Calculated properties

compound & symmetry & theory & volume [Å³/atom] \\
\hline
TaRe$_{3}$ intermetallic & P2/m, #10 & GGA-PBEsol & 15.3 \\